DFT results

Task: estimate the r²SCAN result for Bi2 In5 Te1 (space group Cm).
Answer: phonon-limited resistivity at 300 K along the best direction in r2SCAN 45.17 μΩ cm

Task: estimate the r2SCAN+rVV10 result for Ag5 Pd3 (space group R-3m).
Answer: shear modulus 46 GPa and Young's modulus 124 GPa

Q: What does r2SCAN with the coupling to phonons give for Pa3Al (space group I4/mmm)?
A: The Sommerfeld coefficient γ in r2SCAN is 20.09 mJ/(mol K²).

Q: What does r2SCAN+rVV10 give for Mo5 Nb1 (space group Cmmm)?
A: The width of the hyperbolic range of photon energy is 0.00 eV, the chroma C* is 1, the lightness L* is 82, the redness a* is 1, the yellowness b* is -1 and the least plasma energy over polarisations is 7.45 eV.

Task: estimate the LDA result for Bi4 S1 Te2 (space group R-3m).
Answer: bulk modulus 46 GPa

Task: estimate the r2SCAN+rVV10 result for ordered Cd0.25Zn0.75S (1 0 2) (space group I-42m).
Answer: ionization energy 6.30 eV

Task: estimate the r²SCAN result for Mn5ZnGa4 (space group P4/mmm).
Answer: computed band gap 0.00 eV

Q: What does r²SCAN give for Ga11 N1 O15 (space group P1)?
A: The density is 6.07 g/cm³, the energy above competing phases is 43 meV/atom and the cohesive energy is 4.85 eV/atom.

Task: estimate the r²SCAN result for KSbO3-type Bi3Ru3O11.
Answer: formation energy -1.24 eV per atom

Task: estimate the HSE06+D3 result for C1 N2 Zn1 (space group I-42d).
Answer: formation energy -0.09 eV per atom

Task: estimate the r²SCAN result for As1 Mn3 (space group Cmcm).
Answer: ratio of the second-greatest to the greatest of the three principal plasma energies 0.97, share of sunlight that a flat surface absorbs 51 %, transmittance of daylight through a film 200 nm thick 0.00 %, plasmonic quality −ε1/ε2 at 555 nm 0.00, reflectance at 555 nm 46 % and contrast of the reflectance between polarisations at 555 nm 1 points

Task: estimate the r²SCAN result for ordered InAs0.75P0.25 (space group Pmm2).
Answer: electron-phonon coupling λ with 0.05 holes per atom in r2SCAN 0.185, logarithmic mean energy of the phonons that couple with 0.05 holes per atom in r2SCAN 12.5 meV, superconducting temperature by anisotropic theory with 0.05 holes per atom in r2SCAN 0.0 K and superconducting temperature with 0.05 holes per atom in r2SCAN 0.0 K